compound & system & theory & remark & ²⁹Si Fermi contact term [MHz] & anisotropic HF interaction constant b for ²⁹Si (defined by A∥ = a + 2b) [MHz] \\
\hline
4H-SiC & Hg replacing Si, 4H polytype, charge +1, spin 3/2, on the hexagonal site of Si, about C3v symmetry, nucleus: Si with 4 C at 1.86 to 1.88 Å, 1.86 Å from the atom with the most spin, mean of 3 alike, the higher in isotropic coupling's size of 2 such & PBEsol on HSE06 geometries & the isotropic part lacks core polarization & 3.38 & -0.39 \\
α-quartz SiO$_2$ & Li at an interstitial site paired with Mg replacing Si, charge 0, spin 1/2, about C1 symmetry, nucleus: Si with 4 O at 1.60 to 1.63 Å, 3.32 Å from the atom with the most spin & hybrid DFT (HSE06) & the isotropic part lacks core polarization & 1.17 & -0.44 \\